DFT results

HSE06@PBE predicts that NaLaZn2Cd2P4 (space group Pm, no. 6) (+2% uniaxial deformation along [010]) has a calculated band gap of 1.2 eV.
In the lab, unstrained NbS2 (2H, P63/mmc) shows a band gap of 0 eV (a metal, no gap). MS2 gives NbS2 (space group P-3m1) (on the lattice of PtS2) a calculated band gap of 0.0 eV.